First-principles data

| compound | space group | system | functional | remark | result |
|---|---|---|---|---|---|
| intermetallic YAl | Cmcm | - | DFT-HSE06 | doubtful: it relaxed to a cell whose proportions differ from the given one's by over 8% | density of states within about 0.2 eV of the Fermi level 0.774 states/eV per atom; mean Fermi velocity 3.844 10⁵ m/s; shear modulus (Hill average) 23.26 GPa; Young's modulus (Hill average) 57.96 GPa; Poisson's ratio (Hill average) 0.246; longitudinal speed of sound in a polycrystal 4.231 km/s |
| Hf6RhGa2 | P-62m | on the lattice of Hf6RhSn2 | DFT-PBEsol | - | density of states within about 0.2 eV of the Fermi level 1.090 states/eV per atom |
| ZrTiNbSb | I4/mmm | - | PBEsol+SOC | - | density of states within about 0.2 eV of the Fermi level 0.721 states/eV per atom |
| YSi2 (yttrium silicide) | Fm-3m | - | DFT-r2SCAN | - | density of states within about 0.2 eV of the Fermi level 0.528 states/eV per atom; mean Fermi velocity 7.835 10⁵ m/s; energy relative to the I41/amd structure 797.0 meV/atom |